DFT results

When an O atom (bonded to 2 Ga and 1 Zn at 1.82 to 1.93 Å) in non-crystalline InGaZnO4 formed by cooling at 3 kelvin per picosecond (defect-free, quenched sample 2) is calculated with LAK on r²SCAN geometries (remark: such values missed their lab check; a learned potential made the glass), the electric quadrupole coupling constant C_Q of the O-17 nucleus is 4.41 MHz.